First-principles data

compound	system	functional	remark	initial-state oxygen 1s core-electron binding energy minus its mean value in the film without defects [eV]	O 1s binding energy shift in the initial-state approximation, relative to the same atom without the defect [eV]
amorphous ternary oxide containing indium and gallium in a mole ratio of 3 to 1	O atom (bonded to 3 In and 1 Ga; 2.94 Å from the defect) at an O vacancy holding one H (charge -1; as H on metal; the missing O was bonded to 3 In and 1 Ga; nearest metals In at 2.1 Å, In at 2.2 Å, Ga at 2.5 Å, In at 2.7 Å and In at 3.6 Å)	r²SCAN	not checked against measurements; a learned potential made the glass; it may ionize in a larger cell; metals trap two of the electrons, and in HSE06 such forms are almost never as stable as charge +1; without the cell's charged background, about 0.2 eV higher per unit of positive charge; with the core hole its sign may differ	0.40	0.05
amorphous Ga-Zn oxide (Ga:Zn = 1:1)	O atom (bonded to 2 Ga and 1 Zn; 3.55 Å from the defect) at interstitial H (charge -1; as a hydroxyl; nearest metals Zn at 2.2 Å, Ga at 2.5 Å, Zn at 2.5 Å, Zn at 2.7 Å and Ga at 3.0 Å)	r²SCAN	not checked against measurements; a learned potential made the glass; metals trap two of the electrons; without the cell's charged background, about 0.2 eV higher per unit of positive charge; with the core hole its sign may differ	0.03	-0.20
amorphous ternary oxide containing indium and zinc in a mole ratio of 1 to 5	O atom (bonded to 4 Zn; 3.00 Å from the defect) at an O vacancy holding one H (charge +1; as H on metal; the missing O was bonded to 4 Zn; nearest metals Zn at 1.9 Å, Zn at 1.9 Å, Zn at 2.1 Å, Zn at 2.6 Å and Zn at 3.2 Å)	r²SCAN	not checked against measurements; a learned potential made the glass; without the cell's charged background, about 0.2 eV higher per unit of positive charge; with the core hole its sign may differ	0.42	0.27
amorphous ternary oxide containing indium and zinc in a mole ratio of 2 to 1	O atom (bonded to 3 In and 1 Zn; 3.25 Å from the defect) at an O vacancy holding one H (charge +1; as H on metal; the missing O was bonded to 3 In; nearest metals In at 2.0 Å, In at 2.3 Å, In at 3.4 Å, In at 3.6 Å and In at 3.8 Å)	r²SCAN	not checked against measurements; a learned potential made the glass; without the cell's charged background, about 0.2 eV higher per unit of positive charge; with the core hole its sign may differ	0.03	-0.04